DFT results

| Formula | Symmetry | System | Theory | Result |
|---|---|---|---|---|
| tetragonal LiBiOSe | P4/nmm | -1.5% biaxial strain in the (001) plane | DFT (r2SCAN) | strain normal to the (001) plane 1.294 % |
| full-Heusler LiIrGa2 | - | - | DFT (LDA) | formation energy -0.5 eV/atom |
| trigonal InGa2AsSb2 | P3m1 | -4.5% biaxial strain in the (10-10) plane | DFT (LDA) | density of states within about 0.2 eV of the Fermi level 0.082 states/eV per atom |
| tetragonal zirconium palladium antimonide (Zr2PdSb3) | P-4m2 | - | MS-B86bl | density of states within about 0.2 eV of the Fermi level 0.531 states/eV per atom |